Calculated properties

BP (I-4m2), As substituting for P, under +1.6% of biaxial strain in the (001) plane, 1 in 16 by SevenNet-l3i5+D3(BJ) (machine-learned potential) → substitution energy 0.76 eV